- reaction Ru(CH2CHCHCH2)(PhEt)* → Ru(CH2CHCHCH)(PhEt)* + H* on Ru(0001), PhEt: ethylbenzene: rev-vdW-DF2 C-H distance in the transition state (breaking bond) 1.54 Å, magnitude of the transition state's imaginary frequency (rigid slab) 808 cm-1, net Bader charge on the adsorbate in the transition state -0.68 e, zero-point correction to the forward barrier -0.24 eV